DFT results

According to DFT (r2SCAN), orthorhombic Sr$_{2}$PbO$_{4}$ (strontium orthoplumbate) (#55) has a vibrational free energy (50 K) of 49 meV/atom, a vibrational free energy (100 K) of 46 meV/atom, a vibrational free energy (200 K) of 34 meV/atom, a vibrational free energy (298 K) of 12 meV/atom, a vibrational free energy (600 K) of -94 meV/atom and a vibrational free energy (1000 K) of -292 meV/atom.
At the r²SCAN+U level, rhombohedral In$_{2}$Nb$_{6}$VCl$_{18}$ (#148) shows a vibrational free energy (50 K) of 34 meV/atom, a vibrational free energy (100 K) of 30 meV/atom, a vibrational free energy (200 K) of 10 meV/atom, a vibrational free energy (298 K) of -19 meV/atom, a vibrational free energy (600 K) of -152 meV/atom and a vibrational free energy (1000 K) of -388 meV/atom.
At the r²SCAN+rVV10 level, rhombohedral ordered Mg$_{0.5}$Zn$_{0.5}$Te (#160) shows a vibrational free energy (50 K) of 26 meV/atom, a vibrational free energy (100 K) of 19 meV/atom, a vibrational free energy (200 K) of -5 meV/atom, a vibrational free energy (298 K) of -41 meV/atom, a vibrational free energy (600 K) of -194 meV/atom and a vibrational free energy (1000 K) of -457 meV/atom.
At the r²SCAN+U level, Zn2VO4 (Imma) shows a vibrational free energy (50 K) of 64 meV/atom, a vibrational free energy (100 K) of 62 meV/atom, a vibrational free energy (200 K) of 54 meV/atom, a vibrational free energy (298 K) of 37 meV/atom, a vibrational free energy (600 K) of -50 meV/atom and a vibrational free energy (1000 K) of -220 meV/atom.
According to DFT (r2SCAN), Ba3Hf2O5S2 (I4/mmm) has a vibrational free energy (50 K) of 44 meV/atom, a vibrational free energy (100 K) of 41 meV/atom, a vibrational free energy (200 K) of 26 meV/atom, a vibrational free energy (298 K) of 1 meV/atom, a vibrational free energy (600 K) of -115 meV/atom and a vibrational free energy (1000 K) of -327 meV/atom.
At the r²SCAN+U level, Cs2NaCrF6 (R-3m) shows a vibrational free energy (50 K) of 42 meV/atom, a vibrational free energy (100 K) of 38 meV/atom, a vibrational free energy (200 K) of 21 meV/atom, a vibrational free energy (298 K) of -5 meV/atom, a vibrational free energy (600 K) of -128 meV/atom and a vibrational free energy (1000 K) of -348 meV/atom.
At the DFT (r2SCAN) level, PrB2O4Cl (P-1) shows a vibrational free energy (50 K) of 99 meV/atom, a vibrational free energy (100 K) of 97 meV/atom, a vibrational free energy (200 K) of 88 meV/atom, a vibrational free energy (298 K) of 73 meV/atom, a vibrational free energy (600 K) of -6 meV/atom and a vibrational free energy (1000 K) of -159 meV/atom.
At the DFT (r2SCAN) level, alpha-cupric nitrate shows a vibrational free energy (50 K) of 103 meV/atom, a vibrational free energy (100 K) of 101 meV/atom, a vibrational free energy (200 K) of 90 meV/atom, a vibrational free energy (298 K) of 73 meV/atom, a vibrational free energy (600 K) of -9 meV/atom and a vibrational free energy (1000 K) of -167 meV/atom.